The initial uptake of tricarbonyl(trimethylenemethane)ruthenium after the inhibitor 1-hexyne (100 Pa; a full layer wherever it stays) on clean Ru(0001) vs. SiOCH modelled as methylated a-SiO₂ with 2.8 Si-CH₃/nm² and 1.4 OH/nm² (precursor at 10 Pa) was studied in transition-state theory on optB88-vdW//r2SCAN+rVV10 (no better than guessing on published processes) (remark: r2SCAN+rVV10 missed its lab check on sticking probabilities; first steps on ideal surfaces, not a film's selectivity; one patch of a glass that a learned potential made; the limits are for a further step that takes 1 s or no time; the slab may have a lower form; this approach missed its lab check on selectivity; uptake on Ru(0001) may be too low; uptake on SiOCH may be too low), where its lower limit of log10 of the uptake-rate ratio Ru(0001)/SiOCH at 250 °C equals -68.5, its lower limit of log10 of the uptake-rate ratio Ru(0001)/SiOCH at 350 °C equals -57.6, its upper bound on log10 of the uptake-rate ratio, Ru(0001) to SiOCH, at 250 °C equals -66.8 and its upper bound on log10 of the uptake-rate ratio, Ru(0001) to SiOCH, at 350 °C equals -54.1.